DFT results

We ran PBEsol on a substitutional indium impurity at the cadmium site (In(Cd)) in Ba1 Cd1 O1 Se1 (P6_3mc, no. 186) (1 out of 8) and found that its substitution energy is 0.68 eV.
We ran PBEsol on In substituting for Ag in MgLaAg2 (P63/mmc) (1 in 16) and found that its substitution energy is -0.29 eV.
When a substitutional copper impurity at the platinum site (Cu(Pt)) in filled skutterudite BaPt4Ge12 (1 out of 8) is calculated with r²SCAN+SOC (remark: doubtful: it includes the strain energy of another functional's geometry), the substitution energy is 1.70 eV.
When Li substituting for Cu in Pt2CuZn (P4/mmm) (1 in 8) is calculated with BLYP (remark: doubtful: it includes the strain energy of another functional's geometry), the substitution energy is -1.28 eV.